| Formula | Case | Functional | Remark | Infrared intensity (per cell, field normal to the surface) [km/mol] |
|---|---|---|---|---|
| SiO2(101) (α-cristobalite, 4.9 single silanols/nm²) | band of the symmetric Si-O stretch of O bonded to two Si (mixed with the symmetric Si-C stretch of CH3 bonded to Si; motion of the slab's own bonds; one mode per cell) at the reacting site after the step O-H* + SiMe2(NMe2)2 → O-SiMe2(NMe2)* + HNMe2, cell area 1.6 nm² | PBEsol | not checked against measurements; the product may have lower forms; less sure, as it couples to atoms that were held | 1.5 |